CoPtCu10 in C2/m | HSE06 hybrid DFT | atomic volume 12.4 Å³/atom
CuLuO2 in P6_3/mmc | GGA-PBEsol | incompressibility 134 GPa
AlGa2P3 in P3m1 | LDA (VWN) | calculated lowest direct bandgap 1.735 eV
AuPtRuV in Pmmm | SevenNet-l3i5 (machine-learned potential) (remark: doubtful: the cell and its end members may not have kept one structure) | mixing enthalpy with respect to P4/mmm VRuPt2 and P4/mmm VRuAu2 11.00 meV/atom
AlAsGaSb in Cc | MACE-MPA-0 (machine-learned potential) | longitudinal acoustic velocity (polycrystalline average) 4.524 km s⁻¹ | transverse elastic wave velocity in the polycrystal 2.499 km s⁻¹ | elastic-constant Debye temperature TD 278.2 K
FeIn2 in Fmmm | r2SCAN meta-GGA (remark: not the ground state) | magnetic moment 0.00 μB/atom
AgBiF4 in I41/amd, +1.6% biaxial strain in the (001) plane | HSE06 hybrid DFT | unit-cell parameter a 5.860 Å | lattice constant c 11.03 Å | mass per unit volume 6.887 g/cm³ | average nearest-neighbor distance 2.424 Å | shortest F nearest-neighbour distance 2.389 Å | longest F–neighbour distance in the first coordination sphere 2.930 Å
IrPd3 in Pm-3m | GGA-PBEsol | atomic volume 14.4 Å³/atom
Cd3Se2Te in C2 | r2SCAN meta-GGA | atomic volume 27.5 Å³/atom
RuPtCoNi5 in P4/mmm | PBEsol+DMFT | largest persistent d-electron local moment in the paramagnet 1.271 Bohr magnetons | largest instantaneous d-shell magnetic moment 1.781 Bohr magnetons | quasiparticle mass renormalisation 2.118
AlRu3Ti4 in Pmmm | MS0 | calculated band-gap energy 0.00 eV
AlAsB3P3 in Amm2, pressure: 1.5 GPa | HSE06 hybrid DFT | calculated band-gap energy 0.45 eV
Ga3N8Sc5 in P4mm, keeping the Sc5Al3N8 lattice | optB88-vdW | calculated lowest direct bandgap 0.369 eV
La4Sc in I4/m | optPBE-vdW | atomic volume 34.2 Å³/atom
Ga2TiO5 in Cmcm | HSE06 hybrid DFT | calculated lowest direct bandgap 4.725 eV
Co4FePd in P3m1, keeping the FeCo4Ni lattice | r2SCAN meta-GGA | magnetic moment 1.69 μB/atom